Computed values

BEEF-vdW gives a tellurium-on-antimony substitution (Te_{Sb}) in famatinite (Cu3SbS4) (1 out of 4) a substitution energy E_sub of 1.18 eV.

PET-MAD-S 1.6 (machine-learned potential) predicts that Ga substituting for Al (next to 11 Al and 1 Ni) in NiAl8 [I4/mmm] (1 in 24) has a substitution energy E_sub of 0.22 eV.